DFT results

GaMgZn₂ (space group Pmma) by HSE12s+SOC => average DOS within approximately ±0.2 eV of the Fermi level 0.272 states/eV per atom
PbTe₅Zn₄ (space group I4̄m2) by AM05 (remark: doubtful: it includes the strain energy of another functional's geometry) => E_form -0.33 eV atom⁻¹
ZrFeC2 (space group P4/nmm) by rVV10 => atomic volume 10.5 Å³ per atom
CdO₄PbZn (space group P2/m), using the CdZnSnO₄ cell parameters by HSE06 hybrid DFT => E_onset (α = 10 μm⁻¹) 3.163 eV, R(589 nm) 15.65 %, n(589 nm) 2.309, extinction coefficient k at 589 nm 0.015, n(193 nm) 2.278, extinction coefficient k at 193 nm 0.632
PdSSi (space group Pca2₁) by GLLB-SC => reciprocal of the direction-averaged inverse hole effective mass 0.378 mₑ
CSi₂Sn (space group Pmm2), pressurized to 3 GPa by r2SCAN meta-GGA => theoretical band-gap energy 0.00 eV
Al₃CoIr₂ (space group P4/mmm) by HSE06 hybrid DFT => theoretical band-gap energy 0.00 eV
C₂Ge₃PbSi₁₄ (space group Pm), ε_biax = +2% in the (100) plane by HSE06 hybrid DFT => theoretical direct gap Eg,dir 0.247 eV